Computed values

1. Ni(dmap)2 adsorbed on Al-terminated NiAl(100), dmap: 1-dimethylamino-2-propoxide: detailed balance with unit sticking on rev-vdW-DF2 (remark: this method missed its lab check on binding energies; a bond is so stretched that an adsorbate may be little more than its pieces) log10 of the desorption rate constant in s⁻¹ (200 °C) -42.0, log10 of the desorption rate constant in s⁻¹ (300 °C) -31.5, log10 of the desorption rate constant in s⁻¹ (400 °C) -24.1
2. Al(N(CH3)2)Br2 adsorbed on Al-terminated D0₂₃-ZrAl3(110): detailed balance with unit sticking on r2SCAN+rVV10//rev-vdW-DF2 (remark: the same calculation in rev-vdW-DF2 missed its lab check on binding energies) log10 of the desorption rate constant in s⁻¹ (200 °C) -11.7, log10 of the desorption rate constant in s⁻¹ (300 °C) -6.5, log10 of the desorption rate constant in s⁻¹ (400 °C) -2.9